a single Os adatom on Ag(111) was studied in transition-state theory on r2SCAN+rVV10 (remark: this method missed its lab check on barriers; only a scale, as the barrier is under 3 kT), where its single-path hopping rate in the most favorable direction at 25 °C equals 1.6e+11 s⁻¹, its single-path hopping rate in the most favorable direction at 100 °C equals 2.5e+11 s⁻¹, its single-path hopping rate in the most favorable direction at 250 °C equals 4.1e+11 s⁻¹ and its single-path hopping rate in the most favorable direction at 400 °C equals 5.4e+11 s⁻¹. an adsorbed Al monomer on Ru(0001) stretched biaxially by 1.5% was studied in transition-state theory on PBEsol with r2SCAN+rVV10's prefactor (remark: not checked against measurements), where its single-path hopping rate in the most favorable direction at 25 °C equals 1.4e+09 s⁻¹, its single-path hopping rate in the most favorable direction at 100 °C equals 7.1e+09 s⁻¹, its single-path hopping rate in the most favorable direction at 250 °C equals 4.3e+10 s⁻¹ and its single-path hopping rate in the most favorable direction at 400 °C equals 1.2e+11 s⁻¹.